bixbyite Y2O3, hydrogen interstitial (H_{i}), spin state with total moment 0 μB for defect charge +1 and 1 μB for defect charge 0
functional: HISS
remark: one charge is never the lowest (negative U); such values missed their lab check
relaxation energy (charge +1, from the geometry of charge 0): 1.45 eV
Huang Rhys factor (charge +1, from the geometry of charge 0): 38
effective phonon energy (charge +1, along the +1/0 configuration coordinate): 34 meV
effective phonon energy (charge 0, along the +1/0 configuration coordinate): 34 meV